Calculated properties

formula & theory & result \\
\hline
MgB$_{2}$(0001)/CuScO$_{2}$(11-22) junction & r2SCAN+rVV10 & d$_{min}$ (film–substrate) 1.40 angstrom; dipole potential step across the interface 1.76 eV \\
BiOCl on ZrNBr & r2SCAN+rVV10 with HSE06 band edges & E$_{c}$(top layer) - E$_{c}$(bottom layer) -0.277 eV \\